When a pair made of an interstitial F atom and an Al dopant on a Ga site in monoclinic InGaZnO₄ [P2/m, monoclinic] (Ga and Zn ordered in rows, charge +2, spin 3/2, about C1 symmetry, nucleus: Zn with 4 O at 1.94 to 2.00 Å, 4.23 Å from the atom with the most spin) is calculated with DD-PBE0 on HSE06 geometries, the ⁶⁷Zn quadrupolar coupling constant C_Q is -6.96 MHz and the local spin population from Voronoi analysis is 0.001 electrons.
We ran PBEsol on HSE06 geometries on a vacancy of O in wurtzite ZnO [P63mc] (charge +1, spin 1/2, about C3v symmetry, nucleus: Zn with 4 O at 1.96 to 2.00 Å, 3.17 Å from the atom with the most spin, mean of 6 alike) (remark: this charge is never the stable one) and found that its ⁶⁷Zn quadrupolar coupling constant C_Q is 4.47 MHz and its local spin population from Voronoi analysis is 0.004 electrons.